## Al2C (P63/mmc)
HSE results
calculated least direct gap: 1.16 eV